Calculated properties

GeGa3SbS7 (P3m1, #156) | DFT-LDA | density of states within about 0.4 eV of the Fermi level 0.123 states/eV per atom